Simulation summary

Task: estimate the optB88-vdW//rev-vdW-DF2 result for the reaction SiN(C(CH3)(NCH3))(CH3)* → Me-amd* + Si* on Ru/Si-terminated CsCl-type RuSi(110) (Me-amd: N,N'-dimethylacetamidinate) (remark: the same calculation in rev-vdW-DF2 missed its lab check; the barrier may be far too high, as the path may not begin at the reactant's lowest pose).
Answer: activation barrier from the adsorbed reactant 0.38 eV

Task: estimate the RPBE//rev-vdW-DF2 result for C2H2* → 2 CH* on Ru(0001).
Answer: activation barrier from the adsorbed reactant 0.79 eV and energy of the transition state relative to the gas-phase reactant -1.64 eV